DFT results

* Sr<sub>3</sub>RuO<sub>6</sub> (#12): TM net magnetic moment 0.2 μB per atom
* Mn<sub>2</sub>CrSe<sub>4</sub> (#111): rev-vdW-DF2 (remark: doubtful: the run may have ended in a false, metastable or unconverged electronic or spin state) net magnetic moment 1.0 μB per atom
* CoNiCu (P3m1), at 8 GPa: rSCAN net magnetic moment 0.8 μB per atom
* Nb2PdTe4 (C2/m): SOGGA volume 22 Å³ per atom
* Zr<sub>5</sub>Ru<sub>4</sub>In (#123): DFT-r2SCAN density 8.851 g/cm³, mean distance to the nearest neighbour 2.845 Å, lattice constant a 3.244 Å, lattice constant c 17.39 Å, mean distance from the Zr site to its first shell of neighbours 2.974 Å
* MnFe<sub>2</sub>MgN (#123), (001)-plane biaxial strain: -1%: DFT-r2SCAN (remark: doubtful: it relaxed to a cell whose proportions differ from the given one's by over 8%) net magnetic moment 1.6 μB per atom
* Ba<sub>2</sub>LaCoO<sub>6</sub> (#225), under biaxial strain of +2% in the (001) plane, other dimensions fixed: GAM theoretical band gap 0.0 eV
* CdIrSn<sub>2</sub> (#63): DFT-r2SCAN density of states within about 0.2 eV of the Fermi level 0.320 states/eV per atom